Calculated properties

1. Hf3Pt2NiAl3 (P-62m), +1.6% uniaxial strain along [0001]: r2SCAN mean transverse normal strain -0.675 %
2. TiWCo9Cu (R3m), +1.5% uniaxial strain along [1-100]: PBEsol mean transverse normal strain -0.450 %